Task: estimate the PBEsol result for Na4AgF3Br2 (space group Immm, No. 71) (uniaxial strain ∥ [010]: +1%).
Answer: largest Br–ligand distance in the first coordination shell 3.012 angstrom and mean ε_trans -0.191 %